DFT results

* ScInO3 in I4/mcm, #140: DFT-PBEsol E_form -2.07 eV atom⁻¹
* SrCaCd4P4 in C2/m, #12: DFT-r2SCAN volumetric mass density 5.012 g cm⁻³, mean nearest-neighbour distance 2.708 Å, a-axis length 16.19 Å, b 4.325 Å, c-axis length 7.485 Å, cell angle beta (conventional cell) 117.5 deg